Formula  Symmetry  Case  Method  Remark  Result
ZnRu7Si8  Fd-3m  far pair  DFT-r2SCAN  -  shortest Zn–Zn distance 5.067 Å
CoAl$_3$(0001) slab  P6$_3$/mmc  film thickness 15.0 Å  DFT (LDA)  -  computed band gap 0.00 eV
NiZn$_2$Al$_6$  P$\bar{6}$2m  -  DFT (LDA)  -  computed band gap 0.00 eV
ZrMoO$_5$  C2/c  chlorine dopant on an oxygen site (Cl$_{\mathrm{O}}$) (site 2 of 3), site fraction 1/20  DFT (LDA)  -  total spin moment per cell 1 μ_B; largest on-site spin moment 0.335 μ_B
Au5CuBi4  I4  -  DFT-PBEsol  -  bulk modulus B 95 GPa
ordered CdSe$_{0.2}$Te$_{0.8}$  I$\bar{4}$m2  -  DFT-PBEsol  -  bulk modulus B 43 GPa
alpha-germanium(II) telluride  -  lead dopant on a germanium site (Pb$_{\mathrm{Ge}}$), site fraction 1/27  r2SCAN+SOC  doubtful: it includes the strain energy of another functional's geometry  substitution energy E$_{sub}$ -0.57 eV
HfPdGe  Pnma  -  optB88-vdW  -  computed band gap 0.00 eV
inverse Heusler Fe$_2$CoAl(110) slab  -  film thickness 9.9 Å  optB88-vdW  doubtful: it includes the strain energy of another functional's geometry  surface energy 2.49 J/m²
FrLiZnSe2  I-4m2  -  TASK  -  conduction-band effective mass 0.25 m₀
Hf$_5$Si$_3$  P6$_3$/mcm  titanium dopant on a silicon site (Ti$_{\mathrm{Si}}$), site fraction 1/12  DFT-PBEsol  -  average DOS within approximately ±0.4 eV of the Fermi level 0.597 states/eV per atom
palladium diselenide  Pa$\bar{3}$  zinc dopant on a palladium site (Zn$_{\mathrm{Pd}}$), site fraction 1/8  DFT-r2SCAN  -  substitution energy E$_{sub}$ -0.16 eV
La$_8$As$_3$PSe$_4$  R$\bar{3}$m  neutral interstitial hydrogen atom (H$_{\mathrm{i}}$), 32-atom supercell, referenced to the pure elements  DFT-r2SCAN  -  energy of formation 0.00 eV
SrGeS3  Pm-3m  -  DFT-PBEsol  -  computed band gap 0.00 eV
KSmPdO$_3$(100) slab  C2/m  film thickness 6.3 Å  PBEsol+U+D3(BJ)-ATM  doubtful: it includes the strain energy of another functional's geometry  surface energy 0.96 J/m²
Zr3NbAl2C2  P3m1  (11-20) surface, 6.5 Å film  DFT-HSE06  doubtful: it includes the strain energy of another functional's geometry  surface energy 2.23 J/m²
V$_4$CrW  P2/m  -  DFT-PBEsol  -  mean atomic volume 13.1 Å^3/atom
Cd$_2$Hg$_8$Se$_3$S$_5$Te$_2$  C2  -  B1WC  doubtful: it includes the strain energy of another functional's geometry  excess enthalpy over a mechanical mixture of I$\bar{4}$m2 CdHg$_4$Se$_4$Te and I$\bar{4}$m2 CdHg$_4$S$_4$Te 10.00 meV/atom
Ta$_3$AlB$_8$  P6/mmm  chlorine dopant on a boron site (Cl$_{\mathrm{B}}$) (site 1 of 2), 4.17% Cl-doped  DFT-r2SCAN  -  lattice parameter along the a axis 3.075 Å; c-axis lattice parameter 14.46 Å; mean distance between the dopant and its 3 nearest neighbours 2.227 Å; change in cell volume per atom 8.237 %
Ca$_4$AuSnN$_2$(110) slab  Amm2  film thickness 7.1 Å  r2SCAN+D3(BJ)  -  surface energy 1.22 J/m²
TiIrRhGa  I$\bar{4}$m2  neutral rhodium-on-titanium antisite defect (Rh$_{\mathrm{Ti}}$), supercell size: 32 atoms  DFT-HSE06  -  average DOS within approximately ±0.4 eV of the Fermi level 0.235 states/eV per atom
CaGeN  P4/nmm  -  optB88-vdW  -  average DOS within approximately ±0.4 eV of the Fermi level 0.173 states/eV per atom
Nb$_5$GaSn$_2$  C2/c  neutral tin-on-gallium antisite defect (Sn$_{\mathrm{Ga}}$), supercell size: 32 atoms  DFT-PBEsol  -  average displacement of first-nearest-neighbor atoms away from the defect site 0.079 Å; largest displacement magnitude among host-lattice atoms 0.088 Å
PtCuAl$_6$  Pmmm  zinc dopant on an aluminum site (Zn$_{\mathrm{Al}}$) (site 1 of 3), site fraction 1/24  TM  doubtful: the cell isn't fully relaxed  average DOS within approximately ±0.4 eV of the Fermi level 0.371 states/eV per atom